Computed values

amorphous Ge32Te60Se8; r2SCAN+rVV10 (remark: a learned potential made the glass; this method failed its lab check; its conductivities tend to be low); Allen-Feldman thermal conductivity at room temperature 0.133 W/m·K; thermal diffusivity at room temperature 0.110 mm²/s
glassy Ta<sub>0.58</sub>Ga<sub>0.42</sub>O<sub>x</sub>; r2SCAN+rVV10 (remark: a learned potential made the glass; this method failed its lab check; its conductivities tend to be low); Allen-Feldman thermal conductivity at room temperature 0.672 W/m·K; thermal diffusivity at room temperature 0.296 mm²/s
glassy Sb–Te (56 at.% Sb and 44 at.% Te); r2SCAN+rVV10 (remark: a learned potential made the glass; this method failed its lab check; its conductivities tend to be low); Allen-Feldman thermal conductivity at room temperature 0.160 W/m·K; thermal diffusivity at room temperature 0.136 mm²/s
glassy Ga–Sb–Te–Se (17 at.% Ga, 15 at.% Sb, 62 at.% Te and 6 at.% Se); r2SCAN+rVV10 (remark: a learned potential made the glass; this method failed its lab check; its conductivities tend to be low); Allen-Feldman thermal conductivity at room temperature 0.143 W/m·K; thermal diffusivity at room temperature 0.120 mm²/s
glassy Si<sub>0.353</sub>B<sub>0.176</sub>N<sub>0.471</sub>:H (15 at.% H, 2.541 g/cc); r2SCAN+rVV10 (remark: a learned potential made the glass; this method failed its lab check; its conductivities tend to be low); Allen-Feldman thermal conductivity at room temperature 1.05 W/m·K; thermal diffusivity at room temperature 0.527 mm²/s
amorphous Sb55Ga11Se18Te16; r2SCAN+rVV10 (remark: a learned potential made the glass; this method failed its lab check; its conductivities tend to be low); Allen-Feldman thermal conductivity at room temperature 0.153 W/m·K; thermal diffusivity at room temperature 0.119 mm²/s
glassy AlMgO<sub>x</sub> (Al:Mg = 87:13); r2SCAN+rVV10 (remark: a learned potential made the glass; this method failed its lab check; its conductivities tend to be low); Allen-Feldman thermal conductivity at room temperature 1.52 W/m·K; thermal diffusivity at room temperature 0.615 mm²/s
glassy Ti<sub>0.62</sub>Hf<sub>0.3</sub>Ta<sub>0.08</sub>O<sub>x</sub>; r2SCAN+rVV10 (remark: a learned potential made the glass; this method failed its lab check; its conductivities tend to be low); Allen-Feldman thermal conductivity at room temperature 0.936 W/m·K; thermal diffusivity at room temperature 0.367 mm²/s